DFT results

Al4SiC4 [Pnma] by r²SCAN+rVV10 → density ρ 3.05 g/cm3, energy above the convex hull of competing phases 33 meV per atom, atomization energy per atom 5.84 eV atom⁻¹ [experiment: Al4SiC4 (hexagonal, P63mc): density 3.03 g/cm³]
ZrGeTe3 [Pnma, orthorhombic] by r²SCAN+rVV10 → density ρ 5.71 g/cm3, energy above the convex hull of competing phases 57 meV per atom, atomization energy per atom 4.13 eV atom⁻¹